Computed values

Calculations on a surface O atom (bonded to Si, and to Si of the adsorbate; 0.4 Å below the adsorbate-free surface's top heavy atom) beside the adsorbed product of the step O-SiHCl2* + H2O → O-SiHCl(OH)* + HCl (earlier: SiHCl3 binds at O-H and loses Cl as HCl) on amorphous SiO2 with a surface OH density of 4.1 nm⁻² (adsorption density 0.69 nm⁻²) with HSE06 ΔSCF on r2SCAN+rVV10 geometries (remark: its lab check passed, but had no case like this; one small patch, and a learned potential made the glass; the surface is metastable, as it has a lower form; the product may have lower forms) yield an O 1s core ionization energy (relative to the vacuum level of the surface with no adsorbate, calibrated using one experimental peak) of 538.27 eV and an O 1s binding energy shift relative to the substrate peak of 0.10 eV.